DFT results

- Mg2TiSiO6 (space group R3), at 9 GPa: PBE volume 9 Å³/atom